formula  case  theory  remark  total energy relative to the wurtzite-structure film [meV per formula unit]
AlN:Mg,Si (8.33 and 8.33 cat%, respectively), layered hexagonal structure with the layers fixed flat  clamped to the wurtzite phase's (0001) plane at 0% biaxial strain, one quasi-random Al40Mg4Si4N48 cell  DFT (PBEsol)  not checked against measurements  382.4
AlN:Mg,Hf (16.7 and 16.7 cat%, respectively), layered hexagonal structure with the layers fixed flat  clamped to the wurtzite phase's (0001) plane at -2% biaxial strain, one quasi-random Al32Mg8Hf8N48 cell  r2SCAN+rVV10  not checked against measurements  400.9
GaN:Ca,Hf (16.7 and 16.7 cat%, respectively), layered hexagonal structure with the layers fixed flat  clamped to the wurtzite phase's (0001) plane at -2% biaxial strain, one quasi-random Ga32Ca8Hf8N48 cell  r2SCAN+rVV10  not checked against measurements  416.4
layered hexagonal (held flat) AlN with Zn on 16.7% of the cation sites and Hf on 16.7% of the cation sites  clamped to the wurtzite phase's (0001) plane at +2% biaxial strain, one quasi-random Al32Zn8Hf8N48 cell  DFT (PBEsol)  not checked against measurements  169.7
AlN:Ca,Ti (16.7 and 16.7 cat%, respectively), layered hexagonal structure with the layers fixed flat  clamped to the wurtzite phase's (0001) plane at -3% biaxial strain, one quasi-random Al32Ca8Ti8N48 cell  DFT-LDA  not checked against measurements  510.9
layered hexagonal phase of ZnO with a cadmium cation fraction of 8.33%, constrained to stay flat  clamped to the wurtzite phase's (0001) plane at +3% biaxial strain, one quasi-random Zn44Cd4O48 cell  r2SCAN+rVV10  not checked against measurements  105.9
layered hexagonal (held flat) AlN with Ca on 16.7% of the cation sites and Zr on 16.7% of the cation sites  clamped to the wurtzite phase's (0001) plane at -1% biaxial strain, one quasi-random Al32Ca8Zr8N48 cell  HSE06 on r2SCAN+rVV10 geometries  not checked against measurements  362.1
GaN:Zn,Si (8.33 and 8.33 cat%, respectively), layered hexagonal structure with the layers fixed flat  clamped to the wurtzite phase's (0001) plane at -2% biaxial strain, one quasi-random Ga40Zn4Si4N48 cell  HSE06 on r2SCAN+rVV10 geometries  not checked against measurements  648.6